{"formula": "Cd4PbS3Te2", "sg": "Cm", "case": "in the Cd4HgS3Te2 lattice", "xc": "HSE06", "theoretical E_gap [eV]": 1.83}
{"formula": "hafnium zirconium oxide (Hf3ZrO8)", "sg": "Cm", "xc": "PBEsol", "theoretical E_gap [eV]": 3.12}